Calculated properties

We ran r²SCAN on BaTiV2O8 [P-3m1] and found that its theoretical band gap is 2.67 eV.

When LiYMo2O8 [P-1] is calculated with GW (G₀W₀@r2SCAN), the theoretical band gap is 5.48 eV.

We ran r²SCAN on CmB3O6 [C2/c] and found that its theoretical band gap is 4.51 eV.

When ZnGa2Sn2 [P4/mbm] is calculated with HSE06, the theoretical band gap is 0.00 eV.

When Sc4CoTe [P2_1/m] is calculated with r²SCAN, the theoretical band gap is 0.00 eV.

We ran HSE06 on MgMnTiS4 [Imma] and found that its theoretical band gap is 0.00 eV.

When Ra2EuSbO6 [Fm-3m] is calculated with HSE06, the theoretical band gap is 3.34 eV.

When RhCu2Al7 [P4/mnc] is calculated with r²SCAN, the theoretical band gap is 0.00 eV.

When Ba4Sc3O10 [I4/mmm] is calculated with HSE06, the theoretical band gap is 0.00 eV.

When TaTe2Br6 [P-1] is calculated with HSE06, the theoretical band gap is 1.31 eV.

When Rb2NaCrOF5 [Fmm2] is calculated with HSE06, the theoretical band gap is 2.49 eV.

When K2Sb4S7 [C2/c] is calculated with HSE06, the theoretical band gap is 2.08 eV.

We ran r²SCAN on LaNiCuAl5 [Imm2] and found that its theoretical band gap is 0.00 eV.

When cristobalite-like BPO4 is calculated with HSE06, the theoretical band gap is 9.52 eV.

When RbGeSbS4 [P2_1/c] is calculated with r2SCAN+rVV10, the theoretical band gap is 2.34 eV.

When Fe3Ni13 [P-6m2] is calculated with r²SCAN, the theoretical band gap is 0.00 eV.

We ran r²SCAN on CuZn2WO6 [P2_1/c] and found that its theoretical band gap is 1.44 eV.

We ran HSE06 on Li7PtO6 [R3] and found that its theoretical band gap is 0.22 eV.

When double perovskite Ba2InNbO6 is calculated with HSE06, the theoretical band gap is 5.12 eV.

When NaMn2Cr3S8 [R3m] is calculated with HSE06, the theoretical band gap is 0.47 eV.

When Sr4CaMg [C2/c] is calculated with r²SCAN, the theoretical band gap is 0.00 eV.

We ran r²SCAN on W2MoMnB4 [Pmm2] and found that its theoretical band gap is 0.00 eV.

When Na2MnHfS4 [P2/m] is calculated with r²SCAN, the theoretical band gap is 0.72 eV.

We ran HSE06 on Ge7Si9 [P1] and found that its theoretical band gap is 1.02 eV.